DFT results

- monoclinic La3PtCu (C2/m), (010) surface, thickness t = 8.1 Å: HSE work function 2.85 eV
- tetragonal HfTa4C5 (I4/m), (001) surface, thickness t = 8.9 Å: GGA-PBEsol work function 3.55 eV
- tetragonal YCuSb2 (P4/nmm), (100) surface, thickness t = 8.5 Å: TASK work function 3.86 eV
- monoclinic RhCo (C2/m), (001) surface, thickness t = 12.9 Å: GGA-PBEsol work function 4.78 eV
- tetragonal LaNiCuSi2 (P4/nmm), (100) surface, thickness t = 8.2 Å: r²SCAN work function 3.85 eV
- ZrTi2Te6 (P-31m), sheet, 2 layers: LDA work function 5.19 eV
- trigonal Y3Pd2Zn (P-3m1), (10-10) surface, thickness t = 4.3 Å: HSE work function 2.95 eV
- BaNiGe, film with its surfaces parallel to the (001) planes, ~8 Å thick, indexed on the ordered crystal's axes, outermost Ge replaced by Si: WC work function 3.55 eV